Simulation summary

With hybrid DFT (HSE06), we obtain for the B interstitial in monoclinic hafnia a d$_{min}$(B–O), q = -3 of 1.41 angstrom.
With DFT (r2SCAN), we obtain for B on O's site in Zn2SnO4 (P4122) (on the 8d site with 2 Zn + 2 Sn neighbours at a mean 2.11 Å) a d$_{min}$(B–O), q = +5 of 1.39 angstrom, a distance of the B atom from the lattice site, charge +5 of 1.97 angstrom, a d$_{min}$(B–O), q = +3 of 1.37 angstrom and a distance of the B atom from the lattice site, charge +3 of 2.61 angstrom.